Formula	System	Theory	Remark	NQCC C_Q for ¹⁷O [MHz]
underdense amorphous InGaZnO4 of density 4.75 g/cm³	O atom (bonded to 3 In and 1 Zn; 3.02 Å from the defect) at an O vacancy holding one H (charge +1; as H on metal; the missing O was bonded to 1 In, 1 Ga and 1 Zn; nearest metals In at 2.0 Å, Zn at 2.0 Å, Ga at 3.4 Å, In at 3.6 Å and Zn at 4.1 Å)	LAK on r2SCAN geometries	such values missed their lab check; a learned potential made the glass	2.17